DFT results

Q: What does EAM (force field) give for a NiCu(001) slab (C2/m, monoclinic) (17.0 Å thick)?
A: The specific surface energy is 1.73 J m⁻².

Task: estimate the DFT (LDA) result for the (100) surface of ZrCuGeAs (P4/nmm) (7.4 Å film) (remark: doubtful: it includes the strain energy of another functional's geometry).
Answer: specific surface energy 1.73 J m⁻²

Task: estimate the r2SCAN+D3(BJ)+SOC result for a CaPtP(11-20) slab (P-6m2, hexagonal) (4.0 Å thick) (remark: doubtful: it includes the strain energy of another functional's geometry).
Answer: specific surface energy 1.39 J m⁻²

Task: estimate the DFT (r2SCAN) result for a MgAl2B6(10-10) slab (P6/mmm, hexagonal) (4.5 Å thick).
Answer: specific surface energy 2.84 J m⁻²

Q: What does r2SCAN+SOC give for the (0001) surface of Au2Ga2Sn (P63/mmc) (19.1 Å film)?
A: The specific surface energy is 0.83 J m⁻².

Q: What does DFT (r2SCAN) give for an AgCu2Al2(100) slab (P4/mbm, tetragonal) (7.1 Å thick)?
A: The specific surface energy is 1.16 J m⁻².

Q: What does SevenNet-0+D3(BJ) (machine-learned potential) give for a monoclinic Ba2BiSbO6(010) slab (12.0 Å thick)?
A: The specific surface energy is 1.06 J m⁻².

Q: What does DFT (PBEsol) give for the (110) surface of CaMgYZn (P4mm) (5.0 Å film)?
A: The specific surface energy is 0.84 J m⁻².

Task: estimate the SevenNet-0 (machine-learned potential) result for a Ni2SnSb(001) slab (Pmmn, orthorhombic) (13.5 Å thick).
Answer: specific surface energy 0.77 J m⁻²

Task: estimate the hybrid DFT (HSE06) result for a VNi2Ga(100) slab (I4/mmm, tetragonal) (7.8 Å thick) (remark: doubtful: it includes the strain energy of another functional's geometry).
Answer: specific surface energy 2.14 J m⁻²

Q: What does hybrid DFT (HSE06) give for a TiNb2Cu(110) slab (P4mm, tetragonal) (9.2 Å thick) (remark: doubtful: it includes the strain energy of another functional's geometry)?
A: The specific surface energy is 2.13 J m⁻².

Q: What does DFT (PBEsol) give for an IrRh2In3(010) slab (Cmmm, orthorhombic) (13.1 Å thick)?
A: The specific surface energy is 1.45 J m⁻².

Q: What does PET-MAD-S 1.6 (machine-learned potential) give for a Ba2SrCa(110) slab (F-43m, cubic) (13.3 Å thick)?
A: The specific surface energy is 0.37 J m⁻².

Q: What does DFT (r2SCAN) give for a TaPtCuZn(110) slab (F-43m, cubic) (8.7 Å thick)?
A: The specific surface energy is 2.02 J m⁻².

Task: estimate the r2SCAN+SOC result for a Ti2VSi2Ge(100) slab (Cmmm, orthorhombic) (10.6 Å thick) (remark: doubtful: it includes the strain energy of another functional's geometry).
Answer: specific surface energy 1.56 J m⁻²

Task: estimate the MS1 result for a TiCoP(010) slab (Pnma, orthorhombic) (7.0 Å thick) (remark: doubtful: it includes the strain energy of another functional's geometry).
Answer: specific surface energy 2.80 J m⁻²

Q: What does r2SCAN+SOC give for a Hf2ZrC2N(10-10) slab (P-3m1, trigonal) (8.4 Å thick) (remark: doubtful: it includes the strain energy of another functional's geometry)?
A: The specific surface energy is 3.97 J m⁻².

Task: estimate the r2SCAN+SOC result for the (101) surface of Ba5Sr4Mg (P4/mmm) (12.9 Å film) (remark: doubtful: it includes the strain energy of another functional's geometry).
Answer: specific surface energy 0.43 J m⁻²

Task: estimate the DFT (PBEsol) result for a MgHN(110) slab (Ama2, orthorhombic) (5.3 Å thick).
Answer: specific surface energy 1.04 J m⁻²

Task: estimate the r2SCAN+SOC result for the (100) surface of Hf2Ti2BiSb (I4mm) (5.9 Å film) (remark: doubtful: it includes the strain energy of another functional's geometry).
Answer: specific surface energy 1.60 J m⁻²

Q: What does PET-OMAD-S (machine-learned potential) give for a BaPtGe(001) slab (P2_13, cubic) (13.5 Å thick)?
A: The specific surface energy is 0.88 J m⁻².

Q: What does PET-OMat-S (machine-learned potential) give for the (110) surface of MgAgBi (F-43m) (21.1 Å film)?
A: The specific surface energy is 0.45 J m⁻².

Task: estimate the PET-OMAD-S (machine-learned potential) result for the (11-20) surface of SrHSBr (P63mc) (11.7 Å film).
Answer: specific surface energy 0.31 J m⁻²

Task: estimate the r2SCAN+D3(BJ) result for a BeHg3S4(100) slab (I-42m, tetragonal) (14.0 Å thick).
Answer: specific surface energy 0.71 J m⁻²

Q: What does PET-OMAD-S (machine-learned potential) give for the (110) surface of Ru5GeSi4 (P4/mmm) (8.3 Å film)?
A: The specific surface energy is 1.68 J m⁻².

Task: estimate the DFT (PBEsol) result for a Eu2O2S(11-20) slab (P-3m1, trigonal) (5.8 Å thick).
Answer: specific surface energy 1.06 J m⁻²

Task: estimate the SevenNet-l3i5 (machine-learned potential) result for the (001) surface of NiB (Cmcm) (5.9 Å film).
Answer: specific surface energy 2.20 J m⁻²

Q: What does hybrid DFT (HSE06) give for a Mg4PdBi(001) slab (C2/c, monoclinic) (7.9 Å thick) (remark: doubtful: it includes the strain energy of another functional's geometry)?
A: The specific surface energy is 0.81 J m⁻².

Task: estimate the HISS result for the (010) surface of RbAu2PSe4 (I222) (8.0 Å film) (remark: doubtful: it includes the strain energy of another functional's geometry).
Answer: specific surface energy 0.08 J m⁻²

Q: What does DFT (r2SCAN) give for the (110) surface of Sr3CaS4 (P4/mmm) (8.8 Å film)?
A: The specific surface energy is 0.45 J m⁻².

Q: What does hybrid DFT (HSE06) give for the (100) surface of ZrPd3 (I4/mmm) (4.0 Å film) (remark: doubtful: it includes the strain energy of another functional's geometry)?
A: The specific surface energy is 1.88 J m⁻².

Task: estimate the SevenNet-l3i5 (machine-learned potential) result for the (100) surface of La2Rh2Pd (P4/mbm) (3.7 Å film).
Answer: specific surface energy 0.90 J m⁻²